Calculated properties

Task: estimate the hybrid DFT (HSE06) result for a nearest-neighbor As_{Si}–C_{O} pair in alpha-quartz SiO2 in P3221, trigonal (charge 0, spin 1/2, about C1 symmetry, nucleus: O with 1 Si at 1.61 Å and 1 As at 1.80 Å, 2.74 Å from the atom with the most spin).
Answer: Fermi contact hyperfine coupling a_iso of ¹⁷O -14.8 MHz, ¹⁷O anisotropic HFCC A_aniso (A∥ = A_iso + 2A_aniso) -5.26 MHz, e²qQ/h for ¹⁷O -6.13 MHz, EFG asymmetry parameter η 0.49, site spin magnetisation (Voronoi-cell integration) 0.029 electrons and PAW-sphere s spin population of the atom 0.002 electrons